Computed values

Calculations on orthorhombic perovskite ScVO3 (ε_[010] = +1%, uniaxial) with Hartree-Fock yield a largest spin moment on one atom of 1.712 μB.
With r²SCAN+rVV10, we obtain for MoBr4 (molybdenum tetrabromide) in C2/m (ε_[001] = +1.6%, uniaxial) a largest spin moment on one atom of 0.830 μB.